crystal  symmetry  theory  shear modulus of elasticity [GPa]  Young's modulus [GPa]
La4N3F  No. 166  r²SCAN  57  145
calcium vanadium oxide CaV3O6  No. 71  r²SCAN  92  234
Ba3Sc4O9  R-3m  r²SCAN  68  174
hafnium platinum germanide HfPtGe  No. 62  r²SCAN  87  227
Ba2AuScO4  P4/mmm  r²SCAN  36  97
barium arsenide BaAs2  No. 7  r2SCAN+rVV10  21  53
barium gallium oxide Ba3Ga2O6  No. 15  r²SCAN  37  95
Er2(SeO3)3  No. 2  r²SCAN  28  71
intermetallic MgNb3Ru4  No. 139  r²SCAN  100  261
erbium cobalt silicide Er2Co3Si5  No. 15  r²SCAN  94  235
CaNiSi  P21/c  r²SCAN  33  84
intermetallic ScMg2Ag  No. 216  r²SCAN  33  84